* Ba4SbNbS8 (C2/m), -1.2% uniaxial strain along [010]: PBE (remark: doubtful: the k-mesh, or the interpolation on it, may be too coarse) mean distance to the nearest neighbour 2.675 Å, shortest distance from Ba to its first shell of neighbours 3.017 Å, longest distance from Ba to its first shell of neighbours 3.616 Å